Calculated properties

[SG4] rhombohedral MgZnSe2 (magnesium zinc selenide) [R-3m]: Hill shear modulus = 39.65 GPa, modulus of elasticity (Hill average) = 101.1 GPa, C11 = 129.0 GPa, C12 = 50.07 GPa, C13 = 45.15 GPa